Simulation summary

HISS gives V_O near the a-HfO2/1L-WSe2 interface (4.2 Å from interface 2 in a-HfO2, coordinated by 3 Hf) (remark: one site in one model; a metastable level in HSE06; not converged with the cell's size; the same calculation in HSE06 missed its lab check) a trap energy above the valence band of 1L WSe2, +1/0 transition of 1.47 eV.